First-principles data

GaN (P63mc) at a doping level of 2.7×10²¹ cm⁻³ (6.25% substitution of Ga by In) (neutral dopants in a periodic supercell, undoped r2SCAN lattice parameters, without SOC) was studied in HSE06 on r²SCAN geometries (remark: not checked against measurements), where its conduction electron group velocity as a fraction of the undoped band's at the filling level for one electron per dopant atom, corrected for folding by the dopant superlattice equals 0.98, its retained spectral weight (unfolded conduction band, at the level for 1 electron/dopant) equals 96 %, its proportion of conduction-band wavefunction weight on In sites at E<sub>F</sub> assuming one electron per dopant equals 5.8 % and its conduction-band character from the original atom on the dopant site before substitution, at the one-electron-per-dopant Fermi level equals 2.1 %.

α-Ga2O3 (R-3c) with In on 3.12% of the Ga sites (1.3×10²¹ cm⁻³) (periodic array of neutral dopants, at the undoped r2SCAN lattice, no spin-orbit coupling) was studied in LAK on r²SCAN geometries (remark: not checked against measurements), where its conduction electron group velocity as a fraction of the undoped band's at the filling level for one electron per dopant atom, corrected for folding by the dopant superlattice equals 1, its retained spectral weight (unfolded conduction band, at the level for 1 electron/dopant) equals 99 %, its proportion of conduction-band wavefunction weight on In sites at E<sub>F</sub> assuming one electron per dopant equals 2.9 % and its conduction-band character from the original atom on the dopant site before substitution, at the one-electron-per-dopant Fermi level equals 1.7 %.

InGaZnO4 (R3m) with Mn on 11.1% of the Ga sites (1.4×10²¹ cm⁻³) (crystal with Ga and Zn in separate layers, periodic array of neutral dopants, at the undoped r2SCAN lattice, no spin-orbit coupling) was studied in r2SCAN (remark: not checked against measurements), where its conduction electron group velocity as a fraction of the undoped band's at the filling level for one electron per dopant atom, corrected for folding by the dopant superlattice equals 0.97, its retained spectral weight (unfolded conduction band, at the level for 1 electron/dopant) equals 95 %, its proportion of conduction-band wavefunction weight on Mn sites at E<sub>F</sub> assuming one electron per dopant equals 2.5 % and its conduction-band character from the original atom on the dopant site before substitution, at the one-electron-per-dopant Fermi level equals 1.8 %.

InGaZnO<sub>4</sub> (space group R3m) with 6.25% Tl substitution on the Ga sublattice (7.7×10²⁰ cm⁻³) (gallium and zinc occupying different crystal layers, neutral dopant superlattice, r2SCAN cell parameters of the undoped host, SOC excluded) was studied in LAK on r²SCAN geometries (remark: not checked against measurements), where its conduction electron group velocity as a fraction of the undoped band's at the filling level for one electron per dopant atom, corrected for folding by the dopant superlattice equals 0.96, its retained spectral weight (unfolded conduction band, at the level for 1 electron/dopant) equals 80 %, its proportion of conduction-band wavefunction weight on Tl sites at E<sub>F</sub> assuming one electron per dopant equals 13 % and its conduction-band character from the original atom on the dopant site before substitution, at the one-electron-per-dopant Fermi level equals 1.0 %.

AlP (space group F-43m) doped with 7.6×10²⁰ cm⁻³ Be occupying 3.12% of the Al sublattice (neutral dopants in a periodic supercell, undoped r2SCAN lattice parameters, without SOC) was studied in HSE06 on r²SCAN geometries (remark: not checked against measurements), where its relative band velocity at E<sub>F</sub> (doped/undoped, with the dopant-array band-folding correction) equals 1, its Fermi-surface spectral weight of the unfolded band equals 96 %, its fraction of the band's weight on beryllium at the Fermi surface equals 1.3 % and its host band weight on the substitution site before doping (at the Fermi surface) equals 0.5 %.

Within TASK on r²SCAN geometries, ZnO (P63mc) with As on 6.25% of the Zn sites (2.6×10²¹ cm⁻³) (periodic array of neutral dopants, at the undoped r2SCAN lattice, site symmetry m, no spin-orbit coupling) (remark: not checked against measurements; the mass is rough, as the band is strongly mixed) is found to have a relative band velocity at E<sub>F</sub> (doped/undoped, with the dopant-array band-folding correction) of 0.80.

Ge-doped α-Ga<sub>2</sub>O<sub>3</sub> (R-3c) with 3.12% of the Ga sites substituted (1.3×10²¹ cm⁻³) (neutral dopants in a periodic supercell, undoped r2SCAN lattice parameters, without SOC) was studied in HSE06 on r²SCAN geometries (remark: not checked against measurements), where its relative band velocity at E<sub>F</sub> (doped/undoped, with the dopant-array band-folding correction) equals 1.02, its Fermi-surface spectral weight of the unfolded band equals 95 %, its fraction of the band's weight on germanium at the Fermi surface equals 5.4 % and its host band weight on the substitution site before doping (at the Fermi surface) equals 1.6 %.

Within r2SCAN, GaN (space group P63mc) with 1.39% Hf occupancy of the Ga sites (6.1×10²⁰ Hf atoms per cm³) (neutral dopants in a periodic supercell, undoped r2SCAN lattice parameters, without SOC) (remark: not checked against measurements) is found to have a relative band velocity at E<sub>F</sub> (doped/undoped, with the dopant-array band-folding correction) of 0.99, a Fermi-surface spectral weight of the unfolded band of 98 %, a fraction of the band's weight on hafnium at the Fermi surface of 0.7 % and a host band weight on the substitution site before doping (at the Fermi surface) of 0.5 %.